Simulation summary

| Compound | Space group | Case | Method | Result |
|---|---|---|---|---|
| HfPtSSe3 | Cm, #8 | - | M06 | computed lowest direct band-gap energy E_dir 2.728 eV; median ħω of optical transitions 5.180 eV |
| LiAg2PCl6 | R3, #146 | - | Hartree-Fock | computed lowest direct band-gap energy E_dir 11.61 eV |
| zircon-type HfSiO4 | - | ε_biax = -1% in the (001) plane | DFT (PBEsol) | computed lowest direct band-gap energy E_dir 5.960 eV |
| Bi2Si3O9 | P6_3/m, #176 | external pressure of 2 GPa | hybrid DFT (HSE06) | computed lowest direct band-gap energy E_dir 4.986 eV |
| In3Ga2As2Sb3 | C2 | on the lattice of In3Ga2P2Sb3 | DFT (r2SCAN) | computed lowest direct band-gap energy E_dir 0.430 eV |
| Ca2CdPBi | Cmc2_1, #36 | - | DFT (r2SCAN) | computed lowest direct band-gap energy E_dir 0.584 eV |
| CaTl2I4 | C2/m, #12 | - | EV93 | computed lowest direct band-gap energy E_dir 3.604 eV |
| C10H6Br2N2O4 | P-1, #2 | - | MS-B86bl | computed lowest direct band-gap energy E_dir 1.595 eV |